Simulation summary

We ran HSE06 on RbTaO₃ in Pm3̄m, #221 and found that its theoretical VBM–CBM gap is 3.46 eV. When β-Bi₂O₃ is calculated with HSE06, the theoretical VBM–CBM gap is 2.66 eV. Experimentally, it has a band gap of 2.58 eV (β, tetragonal).